First-principles data

| crystal | space group | system | theory | remark | Zr-91 spin-dipolar hyperfine constant A_dip (A∥ = A_iso + 2A_dip) [MHz] |
|---|---|---|---|---|---|
| monoclinic zirconium oxide | P2_1/c, #14 | substitutional cobalt on the zirconium site, charge 0, spin 5/2, about C1 symmetry, nucleus: Zr with 7 O at 2.05 to 2.26 Å, 3.8 Å from the atom with the most spin | r2SCAN on HSE06 geometries | hardly checked against measurements for such a metal; the isotropic part lacks core polarization; in a test radical the isotropic part was over 25% off the all-electron value | -0.66 |
| hafnium zirconate | Pc, #7 | fluorine–tungsten complex (F_O–W_Hf), polar orthorhombic phase, Hf and Zr in alternate (001) planes, charge -1, spin 1, on the O site with 2 Hf and 1 Zr at a mean 2.11 Å, about C1 symmetry, nucleus: Zr with 7 O at 2.04 to 2.28 Å, 3.39 Å from the atom with the most spin | DD-PBE0 on HSE06 geometries | hardly checked against measurements for such a metal; the isotropic part lacks core polarization | 0.50 |